First-principles data

crystal	symmetry	system	theory	average volume per atom [Å^3/atom]
ordered Ta0.5Nb0.5C	C2/m, #12	ordered, space group C2/m	PET-MAD-S 1.6 (machine-learned potential)	11.2
GaAl2P2As	P3m1, #156	-	WC	21.5